DFT results

Formula & Case & Theory & Remark & E$_a$ relative to separately adsorbed reactants [eV] \\
\hline
reaction MoHCp(CO)3* + O* → MoHCp(CO)2* + CO2* on Mo(110) precovered with 11.4 O per nm² & slab cell with a surface area of 1.75 nm² & optB88-vdW//rev-vdW-DF2 & the same calculation in rev-vdW-DF2 missed its lab check on clean surfaces' barriers; a bond is so stretched that an adsorbate may be little more than its pieces; it may split as it lands; the layer rearranges into a lower form than its reference; the layer has a lower arrangement that the search missed; the barrier may be far too high, as the path may not begin at the reactant's lowest pose; the layer rearranges into a higher form than its reference, and a lower one may exist & 2.61 \\
reaction Rh(EtCp)(chd)* + O* → Rh(cyclo[CH2CHCHCHCHCH])(EtCp)* + OH* on Rh(111) precovered with 7.6 O per nm² & 1.57 nm² cell, chd: 1,3-cyclohexadiene & rev-vdW-DF2 & this method missed its lab check on clean surfaces' barriers; the layer rearranges into a lower form than its reference; includes a transfer of charge that depends on the cell, and is probably overstated; the layer has a lower arrangement that the search missed; the search may have missed a lower arrangement of the layer & 0.63 \\
reaction Sc(Me-amd)Cp2* + H* → Sc(Me-amd)(Cp)* + CpH* on Sc/Si-terminated ScSi(010) (axes c < a < b) & Me-amd: N,N'-dimethylacetamidinate & rev-vdW-DF2 & this method missed its lab check; an adsorbate's ring lies on the surface, and has nearly left its metal; the path may rise further; only an estimate, as no saddle converged & 2.17 \\
the reaction RuCl4* + Al* → RuCl3* + AlCl* on Al/Ru-terminated RuAl(110) & - & rev-vdW-DF2 & this method missed its lab check & 0.63 \\
reaction IrCp(CO)2* + O* → IrCp(CO)* + CO2* on Ir(100) & - & optB88-vdW//rev-vdW-DF2 & the same calculation in rev-vdW-DF2 missed its lab check; an adsorbate's ring lies on the surface, and has nearly left its metal; the saddle is only one stage's, and another may be higher; DFT didn't follow the whole path & 2.04 \\
reaction Ti(N(CH3)2)2Cl2* + SiCl3* → Ti(N(CH3)2)2Cl* + SiCl4* on Si/Ti-terminated Ti5Si3(0001) & - & optB88-vdW//rev-vdW-DF2 & the same calculation in rev-vdW-DF2 missed its lab check; the program warned about an electronic state; the barrier may be far too high, as the path may not begin at the reactant's lowest pose; further bonds break past the saddle & 1.79 \\
the reaction Ru(CH2CHCHCH2)(PhEt)* + O* → Ru(CH2CHCHCH2)* + cyclo[C(CH2CH3)(O)CHCHCHCHCH]* on Ru(0001) precovered with 7.5 O per nm² & 1.59 nm² cell, PhEt: ethylbenzene & r2SCAN+rVV10//rev-vdW-DF2 & the same calculation in rev-vdW-DF2 missed its lab check on clean surfaces' barriers; an adsorbate's ring lies on the surface, and has nearly left its metal; an adsorbed state may be short-lived; the barrier may be far too high, as the path may not begin at the reactant's lowest pose; the barrier may be too low, as DFT didn't follow the whole path; DFT didn't follow the whole path & 1.48 \\
reaction Ni(CH2CHCH2)(Cp)* + H* → Ni(Cp)* + CH3CHCH2* on Ni/Si-terminated NiSi(010) (axes b < a < c) & - & RPBE//rev-vdW-DF2 & a lower path, on which other bonds change too, may exist; the barrier may be far too high, as the path may not begin at the reactant's lowest pose; only an estimate, as no saddle converged & 0.66 \\
reaction MoF$_6$(a) + Si(a) → MoF$_5$(a) + SiF(a) on Mo/Si-terminated (110) tetragonal MoSi$_2$ & - & optB88-vdW//rev-vdW-DF2 & the same calculation in rev-vdW-DF2 missed its lab check; a lower path, on which other bonds change too, may exist; the barrier may be too low, as DFT didn't follow the whole path & 0.75 \\
Ni(tmeda)Cl$_2$* + AlH(CH$_3$)$_2$* → Ni(tmeda)Cl* + AlH(CH$_3$)$_2$Cl* on NiAl(100) (Al-terminated) & tmeda: tetramethylethylenediamine & r2SCAN+rVV10//rev-vdW-DF2 & the same calculation in rev-vdW-DF2 missed its lab check; the barrier may be far too high, as the path may not begin at the reactant's lowest pose; only an estimate, as no saddle converged & 0.35 \\
surface step HfNF$_2$* + H* → HfNF* + HF* on the Hf/N-terminated (100) face of HfN & - & r2SCAN+rVV10//rev-vdW-DF2 & the same calculation in rev-vdW-DF2 missed its lab check; freeing the products takes more than this barrier; the path's real top is probably higher; a lower minimum lies just before the saddle; only an estimate, as no saddle converged; a reactant or product has no intact minimum & 2.84 \\
reaction TiBr$_4$* + H* → TiBr$_3$* + HBr* on Al-terminated Al$_3$Ti(110) precovered with 17.1 H per nm² & slab cell with a surface area of 1.4 nm² & rev-vdW-DF2 & this method missed its lab check on clean surfaces' barriers; the barrier may be too high, as the path starts above the reactants' lowest state; the layer rearranges into a higher form than its reference, and a lower one may exist; the search may have missed a lower arrangement of the layer & 2.48 \\
reaction Pt(acac)* + O* → Pt(CH$_3$C(O)CHC(CH$_2$)O)* + OH* on Pt(111) & acac: acetylacetonate & r2SCAN+rVV10//rev-vdW-DF2 & the same calculation in rev-vdW-DF2 missed its lab check; the barrier may be too low, as DFT didn't follow the whole path & 0.98 \\
reaction Ni(EtCp)2* + H* → Ni(EtCp)* + EtCpH* on Ni(111) & EtCpH: 1-ethylcyclopentadiene & RPBE//rev-vdW-DF2 & the path may rise further; only an estimate, as no saddle converged & 0.63 \\
Si$_2$H$_6$* + Cl* → SiH$_3$SiH$_2$* + HCl* over the Co/Si-terminated (100) face of CoSi at an initial Cl coverage of 8.5 nm⁻² & slab cell with a surface area of 1.17 nm² & rev-vdW-DF2 & this method missed its lab check on clean surfaces' barriers; the surface itself rearranges; it may split as it lands; the layer rearranges into a higher form than its reference, and a lower one may exist & 1.58 \\
Mo(NH$_2$)Cl$_5$(a) + H(a) → Mo(NH$_2$)Cl$_4$(a) + HCl(a) step on a β-Mo$_2$N(001) slab with both Mo and N in the terminating layer & - & RPBE//rev-vdW-DF2 & a much lower path may exist; only an estimate, as no saddle converged & 1.20 \\